Calculated properties

* KGdAuSe3 (potassium gadolinium gold selenide) (Cmcm, #63): r²SCAN+rVV10 Gd quadrupolar coupling constant CQ (absolute value) 175 MHz, frequency of the uppermost Gd NQR line 90.2 MHz
* Suzuki-phase Na6MgBr8: r²SCAN+rVV10 ⟨q_Bader⟩(Na) 0.87 e, ⟨q_Bader⟩(Mg) 1.72 e, ⟨q_Bader⟩(Br) -0.87 e
* C10H6N2O4Se2 (P21/c, #14): r²SCAN+rVV10 shifted to the HSE06 gap index of refraction for b-polarized light (589 nm) 1.35, RI at 589 nm (11° from the c axis) 1.84, refractive index for 589 nm light polarised at an angle of 45° to the a-axis 2.18
* Pb2VCl6 (lead vanadium chloride) (R-3, #148): r²SCAN+U+rVV10 shifted to the HSE06 gap long-wavelength limit of the optical refractive index n∞ 2.04, electronic dielectric constant 4.15, 589 nm refractive index 2.11, Δn (long-wavelength limit) 0.031, birefringence Δn at 589 nm 0.038, photon energy at which the direct absorption coefficient reaches 1 μm⁻¹ 2.93 eV
* MgMnAs2O7 (P21/c, #14): HSE06 calculated direct gap Eg^dir 3.67 eV
* CsUCl5 (cesium uranium chloride) (C2/c, #15): r²SCAN+U energy above hull (E_hull) 37 meV atom⁻¹, ρ 3.71 g/cm3
* La2RuAl intermetallic (Cm, #8): r2SCAN magnetisation μ0M 0.052 T, spin polarization at EF 0.0 %
* TlLuS2 (thallium lutetium sulfide) (P63/mmc, #194): r²SCAN+rVV10 ΔE(VB1–VB2) 0.86 eV
* SrAlSi2 (strontium aluminum silicide) (P-3m1, #164): r2SCAN absorption cross section per particle volume (C_abs/V) for a small sphere immersed in water, 400 to 700 nm 7.3 μm²/μm³, absorption cross section per particle volume (C_abs/V) for a small sphere immersed in water, 700 to 1350 nm 3.0 μm²/μm³
* YMg3Cu3 (P63/m): r2SCAN EFG tensor eigenvalue Vzz for Y -0.90 ×10²¹ V/m², ηQ(Y) 0.00, EFG tensor eigenvalue Vzz for Mg 0.49 ×10²¹ V/m², ηQ(Mg) 0.25, Mg quadrupolar coupling constant CQ (absolute value) 2.34 MHz, frequency of the uppermost Mg NQR line 0.694 MHz
* Sr2CuPdO5 (strontium copper palladium oxide) (Cmc21, #36): r2SCAN nearest-neighbour Cu–O distance 1.81 Å, nearest-neighbour Pd–O distance 2.01 Å, nearest-neighbour Sr–O distance 2.50 Å
* C7H5Cl2NO2 (P212121, #19): r²SCAN+rVV10 shifted to the HSE06 gap long-wavelength limit of the optical refractive index n∞ 1.80, electronic dielectric constant 3.22, 589 nm refractive index 1.84, Δn (long-wavelength limit) 0.042, birefringence Δn at 589 nm 0.052, Abbe number Vd 22
* AgBCl4 (P-42c, #112): r²SCAN+rVV10 shifted to the HSE06 gap long-wavelength limit of the optical refractive index n∞ 1.71, electronic dielectric constant 2.92, 589 nm refractive index 1.73, Δn (long-wavelength limit) 0.007, birefringence Δn at 589 nm 0.009, Abbe number Vd 44
* CdAsCl (P21/m): r²SCAN+rVV10 hole mass 27° off [10−1] 0.30 mₑ, hole mass 6° off [101] 1.1 mₑ, mh* (∥ b) 3.7 mₑ
* BaAuZn3 intermetallic (I4mm, #107): r2SCAN ε′(633 nm) -11, imaginary part of the relative permittivity at 633 nm 20
* CsLuS2 (cesium lutetium sulfide) (P63/mmc, #194): r²SCAN+rVV10 nearest-neighbour Lu–S distance 2.71 Å, nearest-neighbour Cs–S distance 3.43 Å
* CaFeB (calcium iron boride) (P4/nmm, #129): r²SCAN+rVV10 ε′(633 nm) 1.0, imaginary part of the relative permittivity at 633 nm 7.8
* HfAgAu2 (Fm-3m): r2SCAN formation energy from the elements -0.4 eV per atom
* Rb4MoF10 (rubidium molybdenum fluoride) (Cm, #8): r2SCAN energy above hull (E_hull) 5 meV atom⁻¹, cohesive energy per atom 4.01 eV per atom, ρ 3.61 g/cm3
* YbPdGe2 (ytterbium palladium germanide) (Immm, #71): r2SCAN number of electrons in occupied 5d states per Yb atom 1.9, Yb 5d-band center vs. EF (occupied states) -3.94 eV, number of electrons in occupied 4f states per Yb atom 13.7, Yb 4f-band center vs. EF (occupied states) -0.30 eV, number of electrons in occupied 4d states per Pd atom 9.2, Pd 4d-band center vs. EF (occupied states) -3.97 eV
* Y2Ni4Ge3Sb (P-4m2, #115): r2SCAN ε′(633 nm) -0.01, imaginary part of the relative permittivity at 633 nm 12
* SrPt2InSn intermetallic (P21/m, #11): r2SCAN formation energy from the elements -0.9 eV per atom
* Al4GeS7 (Pmn21, #31): r²SCAN+SOC r2SCAN gap with SOC 3.02 eV
* Cs2Li2GeS4 (P-1): r²SCAN+rVV10 electron effective mass at 20° from [101] 0.47 mₑ, electron effective mass at 7° from [10−1] 0.54 mₑ, electron effective mass at 6° from the b axis 1.7 mₑ